Computed values

According to DFT (LDA), Sc2YN3 (space group P-3m1) has a volume per atom of 11.9 A^3/atom.
According to PBE+D3(BJ), NbW3Se8 (space group Imm2) (+1% biaxial strain in the (010) plane) has a volume per atom of 20.4 A^3/atom.